* IrCu (space group I41/amd): r²SCAN-L theoretical energy gap 0.00 eV
* C4TaW2Zr (space group C2/m, monoclinic), at 4.5 GPa: MS2 theoretical energy gap 0.00 eV
* AlAsInSb (space group P3m1, trigonal): r²SCAN0 theoretical energy gap 1.51 eV
* Mo2O8Ta (space group P-3m1, trigonal): HSE06 hybrid DFT theoretical energy gap 0.00 eV